r2SCAN+rVV10 gives the reaction HCl(g) → Cl* + H* (dissociative adsorption) at the two atoms of one dimer (bare As and bare As) on clean AlAs(001) c(4×4)β (central dimer of the block, 1.28 nm² supercell) a length of the newly formed Cl–As bond in the product of 2.54 Å and a length of the newly formed H–As bond in the product of 1.51 Å.

binary-encounter-Bethe (BEB) theory on G0W0 levels//ωB97X-D3(BJ) gives gaseous Fe(CO)5 (name: pentacarbonyliron) (remark: not checked against measurements) a total electron ionization cross section at 70 eV of 17.6 Å², a total electron ionization cross section at 100 eV of 18.3 Å², a total electron ionization cross section at 200 eV of 16.2 Å², a total electron ionization cross section at 500 eV of 10.4 Å² and a total electron ionization cross section at 1000 eV of 6.57 Å².

HSE06 on r2SCAN geometries gives interstitial Ir in amorphous Si2N2O (q = -1 e, Fermi level in mid-gap, arithmetic mean over the global-minimum sites of the cells) (remark: not checked against measurements; a learned potential made the glass; the guest binds to a flaw of the glass in some cells) a solution energy referenced to the isolated Ir atom of -4.36 eV.

rev-vdW-DF2//r2SCAN+rVV10 predicts that hexafluorobutadiene adsorbed on GaN(0001), with OH on three in four of the top Ga atoms and H2O on the rest (coverage 0.95 per nm², intact) (remark: not checked against measurements; the slab has an unscreened polarization field; the surface is metastable, as it has a lower form; at best metastable, as a reacted form is lower in r2SCAN+rVV10) has an electronic adsorption energy ΔE_ads, exothermic negative of -0.33 eV.

PBEsol ΔSCF on r2SCAN+rVV10 geometries gives a Mo atom (bonded to 2 O and 2 Cl, and to O of the surface) of intact adsorbed MoO2Cl2 on hydroxyl-covered anatase TiO2(001) with a terminal OH density of 4.7 × 10¹⁴ cm⁻² (coverage 0.78 × 10¹⁴ cm⁻²) (remark: its lab check passed, but had no case like this; the real surface's full reconstruction is left out; its calibration, in a metal, may not carry over; less sure, as electrons probably drifted into a level that the hole pulls down; functionals disagree widely; less sure for a transition metal in a compound) a binding energy Eb of the molybdenum 3d5/2 level with respect to the vacuum level of the surface without adsorbates (calibrated to one measured line) of 237.91 eV.

LAK on r2SCAN geometries predicts that an O atom (of a hydroxyl; neighbours Zn at 2.01 Å (which has 3 O), Ga at 2.03 Å (4 O), Zn at 2.07 Å (4 O); H at 1.015 Å; 1.01 Å from the defect) at interstitial H (charge -1; as a hydroxyl; nearest metals Zn at 2.4 Å, Zn at 2.5 Å, Ga at 2.6 Å, Zn at 2.7 Å and Ga at 2.9 Å) in amorphous gallium zinc oxide with an atomic Ga:Zn ratio of 1:1 (remark: such values missed their lab check; a learned potential made the glass; metals trap two of the electrons) has a ¹⁷O QCC (C_Q) of -3.99 MHz and an asymmetry ηQ of the quadrupole coupling tensor of 0.28.

rev-vdW-DF2 gives chd* → cyclo[CH2CHCHCHCHCH]* + H* on Ru(0001) at a CH2CHCHCH2 precoverage of 2.0 nm⁻² (1.02 nm² cell, chd: 1,3-cyclohexadiene) (remark: this method missed its lab check on clean surfaces' barriers; the barrier may be too high, as the path starts above the reactants' lowest state; any barrier to entering the layer is left out) an ETS relative to the gas-phase reactant of -1.61 eV.

rev-vdW-DF2 predicts that the band of the antisymmetric Zn-O stretch of O bonded to Mo and three Zn (mixed with the antisymmetric Mo-O stretch of O bonded to Mo and three Zn; the higher in wavenumber of 2 such; one mode per cell) at the reacting site after the step MoO2Cl2 → MoO2Cl* + Cl* on bare wurtzite ZnO(10-10) (computational cell 1.3 nm² in area) (remark: the product may have lower forms) has a d_avg of the bonds involved in the stretching mode of 2.048 Å.

TASK on r2SCAN geometries predicts that 0.781 at.% Cd-substituted Ge (Fd-3m, impurity density 3.4×10²⁰ cm⁻³) (neutral dopants in a periodic supercell, undoped r2SCAN lattice parameters, without SOC, CBM taken at L) (remark: not checked against measurements) has a VBM energy of the doped crystal relative to the pristine VBM, after alignment at the host cores of 0.216 eV, a fraction of spectral weight preserved at the valence band edge of 75 %, a fraction of the valence band edge state on cadmium of 5.8 %, a dopant-induced CB edge shift (host-core reference) of 0.037 eV, a Bloch spectral weight of the CB edge of 96 % and a percentage contribution of cadmium to the conduction band minimum (CBM) of 0.2 %.

optB86b-vdW on r2SCAN geometries predicts that Ca diffusing by the vacancy mechanism in trigonal Ni2Al3 (No. 164) (occupying the Al lattice site, associated with a missing Al atom) (remark: not checked against measurements; activation energies built on it missed their lab check) has a migration barrier within the (001) plane of 2.56 eV, an upper-bound activation energy for migration in three dimensions of 2.88 eV and an energy of the highest solute–vacancy exchange transition state above the lowest-energy solute–vacancy pair of 2.56 eV.

r2SCAN-D4/SMD//B3LYP-D4 gives the aqueous cleavage of the Sc-N bond of ScF2(H2O)-NHSc(OH)2(H2O) (a cluster model of ScN) by water (3 further explicit waters, in pure water, hydrolysis) (remark: this method missed its lab check; the change with temperature is unreliable; the metal has fewer neighbors than in many solids, so may react far more easily than its film; the metal may hold too few waters; ωB97M-V's barriers on metals are below measured ones; forms with a further bridge, which can be much lower, were left out) a log10 of the per-bond transition state theory rate in s⁻¹ at 80 °C in pure H2O of 6.8 and a log10 of the per-bond transition state theory rate in s⁻¹ at 160 °C in pure H2O of 8.0.

r2SCAN with HSE06 band edges predicts that Se on O's site in Dy2O3 (Ia-3) (remark: a further charge may be stable) has a lowest thermodynamically stable charge state of -1 e.